Calculated properties

| compound | system | method | remark | net spin polarization N↑ − N↓ in charge state 0 [μ_B] | distance from the Mg atom to its nearest bonded neighbor, O, in the 0 charge state [angstrom] | IAO partial charge on Mg (charge state 0) [e] |
|---|---|---|---|---|---|---|
| Mg_Hf defect near the interface between amorphous HfO$_2$ and the amorphous SiO$_2$ beneath it | 0.2 Å into the amorphous SiO2 from interface 2, at a site bonded to 7 O | HSE06 hybrid DFT | one site in one model | 0.00 | 1.962 | 1.67 |